First-principles data

We ran r2SCAN on r2SCAN+rVV10 geometries on a C atom (in C3H9OSi; bonded to 3 H and O) of reacted SiMe3(OMe) (split into C3H9OSi (on Al and O) and CH3 (on Al)) on clean α-Al$_2$O$_3$(0001) (coverage 0.73 per nm²) (remark: other products may be lower) and found that its Q$_{Bader}$ of C (ground state) is 0.37 e, its Q$_{Bader}$ of C (final state, incl. core-hole charge) is -0.61 e and its number of electrons gained by the adsorbate on core-hole formation from Bader analysis, which overestimates the charge transfer is 0.12.

We ran r2SCAN on r2SCAN+rVV10 geometries on a C atom (in CH3In; bonded to 3 H and In) of reacted InMe3 (split into CH3In (on Ir) and 2 × CH3 (on Ir)) on Ir(111) with one fcc-bound O atom per four top-layer Ir atoms (2×2 periodicity) (coverage 0.98 per nm²) (remark: other products may be lower) and found that its Q$_{Bader}$ of C (ground state) is -0.43 e, its Q$_{Bader}$ of C (final state, incl. core-hole charge) is -1.20 e and its number of electrons gained by the adsorbate on core-hole formation from Bader analysis, which overestimates the charge transfer is 0.80.